Computed values

## N₂OSi₂ (Cmc2₁), substitutional Mn on the Si site (MnSi), q = -1, S = 2, approximate C1 symmetry
HSE06 results
total spin population on the Mn atoms: 3.68 electrons
total spin population on the N atoms: 0.15 electrons
total spin population on the O atoms: 0.09 electrons
total spin population on the Si atoms: 0.07 electrons

## anatase O₂Ti (I4₁/amd), substitutional Mn on the Ti site (MnTi), -1 charge state, S = 2, approximate D2d symmetry
HSE06 results
total spin population on the Mn atoms: 3.72 electrons
total spin population on the O atoms: 0.14 electrons
total spin population on the Ti atoms: 0.13 electrons

## rutile O₂Sn, substitutional Mn on the Sn site (MnSn), charge 0, spin 3/2, about D2h symmetry
PBEsol on HSE06 geometries results
total spin population on the Mn atoms: 2.77 electrons
total spin population on the O atoms: 0.20 electrons
total spin population on the Sn atoms: 0.03 electrons